{"compound": "CaAg2Au3", "space_group": "R3m", "method": "TPSS", "remark": "doubtful: it includes the strain energy of another functional's geometry", "energy relative to the composition-weighted average of CaAu5 and CaAg5 in their F-43m forms [meV atom⁻¹]": -47.02}